We ran r²SCAN+rVV10 on the band of the Ti-Cl stretch of Cl bonded to Mo and Ti (one mode per cell) at the reacting site after the step TiCl4 → TiCl3* + Cl* on Mo(110) with no preadsorbed species (1.1 nm² cell) (remark: not checked against measurements; the product may have lower forms) and found that its integrated IR absorption intensity per cell, polarised along the surface normal is 2.9 km/mol.

When the gas-phase ion-pair formation e⁻ + B(NMe2) → B⁺ + NMe2⁻ + e⁻ is calculated with B2GP-PLYP-D3(BJ)//ωB97X-D3(BJ) (remark: not checked against measurements), the 0 K thermochemical threshold energy is 13.14 eV.